DFT results

Calculations on the (O_N + Si_B) complex in zinc-blende boron nitride (charge state 0, Cs symmetry) with HSE06 at r2SCAN's lattice yield a mean distance from O to 2 B neighbours (for the defect's O) of 1.432 Å and a bond length Si-O (at the defect) of 1.680 Å.